[PBE] Zn2MoO4(SeO3) (P2_1): formation energy = -1.49 eV atom⁻¹